monoclinic scandium oxyfluoride, electrons in the conduction band
functional: HSE06 + SOC
Seebeck coefficient at room temperature and a carrier concentration of 1e+18 cm⁻³: -683 uV/K
Seebeck coefficient at room temperature and a carrier concentration of 1e+19 cm⁻³: -486 uV/K
Seebeck coefficient at room temperature and a carrier concentration of 1e+20 cm⁻³: -298 uV/K
Seebeck coefficient at room temperature and a carrier concentration of 1e+21 cm⁻³: -154 uV/K

Zn₂NI (Pnma), free holes
functional: r2SCAN + SOC
Seebeck coefficient at room temperature and a carrier concentration of 1e+18 cm⁻³: 620 uV/K
Seebeck coefficient at room temperature and a carrier concentration of 1e+19 cm⁻³: 423 uV/K
Seebeck coefficient at room temperature and a carrier concentration of 1e+20 cm⁻³: 239 uV/K
Seebeck coefficient at room temperature and a carrier concentration of 1e+21 cm⁻³: 104 uV/K

MgSc₂HfS₆ (R3), free holes
functional: r2SCAN + SOC
Seebeck coefficient at room temperature and a carrier concentration of 1e+18 cm⁻³: 476 uV/K
Seebeck coefficient at room temperature and a carrier concentration of 1e+19 cm⁻³: 287 uV/K
Seebeck coefficient at room temperature and a carrier concentration of 1e+20 cm⁻³: 139 uV/K
Seebeck coefficient at room temperature and a carrier concentration of 1e+21 cm⁻³: 60 uV/K

copper zinc tin sulfide (Pmn2₁), electrons in the conduction band
functional: r2SCAN + SOC
remark: The undoped crystal's own electrons and holes change the coefficient by 10 μV/K or more up to 10¹⁸ per cm³ at 600 K and up to 10¹⁹ at 900 K, and the second set's often at heavier doping and lower temperature too. Those values hang on the gap, and on giving electrons and holes the same relaxation time. r2SCAN usually makes a gap too narrow. HSE06 gives these bands a gap of 1.22 eV
Seebeck coefficient at room temperature and a carrier concentration of 1e+18 cm⁻³: -237 uV/K
Seebeck coefficient at room temperature and a carrier concentration of 1e+19 cm⁻³: -89 uV/K
Seebeck coefficient at room temperature and a carrier concentration of 1e+20 cm⁻³: -30 uV/K